DFT results

Ag6AuIn (P4/mmm)
functional: r²SCAN
absorptive part of the interband relative permittivity at 3 eV: 2.2
absorptive part of the interband relative permittivity at 5 eV: 3.6

Ge1 Ir1 Mn1 (P-62m, hexagonal)
functional: r²SCAN
V/N: 15 Å^3/atom

Ga2 Ge1 La1 (P4/mmm, tetragonal)
functional: r²SCAN
plasma energy ħω_p: 6.80 eV
rms electron group velocity at E_F: 9.20 ×10⁵ m/s
ρλ: 10.6 ×10⁻¹⁶ Ω m²
lowest plasma frequency ω_p: 6.63 eV
largest principal plasma frequency: 7.12 eV
best-axis ρλ: 9.77 ×10⁻¹⁶ Ω m²

Hf2BN (Cmcm)
functional: r²SCAN
plasma energy ħω_p: 4.28 eV
rms electron group velocity at E_F: 6.15 ×10⁵ m/s
ρλ: 17.5 ×10⁻¹⁶ Ω m²
lowest plasma frequency ω_p: 3.78 eV
largest principal plasma frequency: 4.79 eV
best-axis ρλ: 15.1 ×10⁻¹⁶ Ω m²

C26H34N2O4 (P1, triclinic)
functional: r2SCAN+rVV10 shifted to the HSE06 gap
refractive index extrapolated to infinite wavelength: 1.67
electronic dielectric constant: 2.79
refractive index at 589 nm: 1.70
double refraction at long wavelengths: 0.172
Δn at 589 nm: 0.193
Abbe number (ν_d): 35

Ge1 Pd2 (P4/nmm, tetragonal)
functional: r²SCAN
enthalpy of formation: -0.5 eV atom⁻¹

V3Pd (Cmmm)
functional: r²SCAN
K: 125 GPa

tetragonal RbCrF3 perovskite
functional: r2SCAN+U
unsigned quadrupole coupling constant (QCC) of Cr: 15.5 MHz
frequency of the uppermost Cr NQR line: 7.77 MHz